* Ga2Pd2Ba [P21/c, monoclinic]: r²SCAN density of states at the Fermi level 0.41 per eV per atom
* Ru6Ta5Sb [Immm, orthorhombic]: r²SCAN CIELAB lightness L* 79, CIELAB a* (+ red, − green) 0.00, yellowness (b*) 0.00, CIELAB chroma 0.00
* Co5Hf3B2 [P4/mbm, tetragonal]: r²SCAN density of states at the Fermi level 0.28 per eV per atom
* MgIr2Si [Fm-3m]: r²SCAN real permittivity ε′ at 633 nm 3.2, ε″(633 nm) 16
* WSrO4 [P4/nbm, tetragonal]: r²SCAN slope of Eg versus pressure -19.2 meV/GPa, calculated change in band gap per unit volumetric strain 1.32 eV, calculated slope of the minimum direct gap vs. ln(V/V0) 1.32 eV, bulk modulus under hydrostatic loading 68.6 GPa; vs experimental value: WSrO4 (I41/a): bulk modulus = 64 GPa; WSrO4 (scheelite, I41/a): pressure slope of the gap = 3.7 meV/GPa (direct gap)
* KZn4P3 [R-3m]: r²SCAN K-site Vzz -2.19 ×10²¹ V/m², potassium electric field gradient (EFG) asymmetry parameter 0.00, unsigned quadrupole coupling constant (QCC) of K 3.19 MHz, max. NQR freq. (K) 1.59 MHz
* AlZnCa3 [Cmcm, orthorhombic]: r²SCAN optical reflectivity R at 450 nm 49 %, optical reflectivity R at 550 nm 55 %, optical reflectivity R at 633 nm 66 %, optical reflectivity R at 650 nm 68 %
* VSiF6 [R-3, rhombohedral]: r²SCAN+U V 3d PDOS per atom integrated over occupied states 3.4, VBM-referenced center of mass of the occupied V 3d partial DOS -0.53 eV, Si 3p PDOS per atom integrated over occupied states 0.6, VBM-referenced center of mass of the occupied Si 3p partial DOS -8.97 eV, F 2p PDOS per atom integrated over occupied states 5.6, VBM-referenced center of mass of the occupied F 2p partial DOS -6.65 eV
* ZrTiMn [Imma]: r²SCAN ratio of absorption cross-section to particle volume for a small sphere suspended in water at wavelengths of 400 to 700 nm 15 μm²/μm³, ratio of absorption cross-section to particle volume for a small sphere suspended in water at wavelengths of 700 to 1350 nm 5.2 μm²/μm³
* Eu2CuS2O14Te2 [P-1, triclinic]: r²SCAN+U spontaneous magnetization 0.52 T
* Ru4MgSc3 [R-3m, rhombohedral]: r²SCAN partial DOS of Sc 3d states at EF per eV and Sc atom 0.28, partial DOS of Ru 4d states at EF per eV and Ru atom 1.23
* InNa3As2 [P21/c, monoclinic]: r²SCAN shifted to the HSE06 gap calculated absorption onset energy minus bandgap 0.14 eV, direct absorption onset at α = 10 μm⁻¹ 1.88 eV, α_dir(589 nm) 16 per μm, photovoltaic efficiency limit of a 0.5 μm film from direct optical transitions 24.7 %